Within SevenNet-0 (machine-learned potential), Co3Ag2Al (space group C2/m) (remark: without LO-TO splitting) is found to have a highest zone-center phonon frequency of 281 cm⁻¹.